DFT results

[HSE06] SiO2 on Si(001) (model 4), O atom (bonded to 2 Si at 1.62 Å with an angle of 125°; 7.5 Å into the amorphous SiO2 from the interface) in a stack (remark: one small model of the interface): O IAO charge (ground state) = -0.93 e
[HSE06] HfO2/SiO2 on Si(001), O atom (bonded to 2 Si at 1.61 to 1.64 Å with an angle of 125°; 2.4 Å into the amorphous SiO2 from the SiO2/HfO2 interface nearest the channel's lower face) in a stack (remark: one small model of the interface): O IAO charge (ground state) = -0.92 e